Computed values

crystal & space group & case & theory & direction-averaged lattice thermal conductivity κ_lat at 300 K from the phonon BTE with a machine learning potential and one element's atomic mass altered [W m⁻¹ K⁻¹] & maximum directional κ_lat at T = 300 K from the phonon BTE with an ML potential and an artificial mass for one element [W m⁻¹ K⁻¹] & smallest eigenvalue of κ_lat (MLIP, phonon BTE, T = 300 K, one element's mass altered) [W m⁻¹ K⁻¹] & lattice thermal conductivity anisotropy ratio κ_max/κ_min at 300 K (BTE, machine-learned potential, one element's mass changed) & average isotopically pure lattice thermal conductivity at 300 K (BTE, machine-learning potential, atomic mass of one element changed) [W m⁻¹ K⁻¹] & MLIP-BTE average phonon linewidth normalized by frequency at 300 K with mass substitution on one element [%] \\
\hline
AgZn2AlTe4 & Pmn21 & temperature: 300, mass of: Al, mass: 114.8 & Boltzmann equation in PET-MAD, on a structure that the potential relaxed and DFT didn't, with Al's mass set to 114.8 & 5.32 & 5.68 & 5.01 & 1.14 & 5.38 & 1.3 \\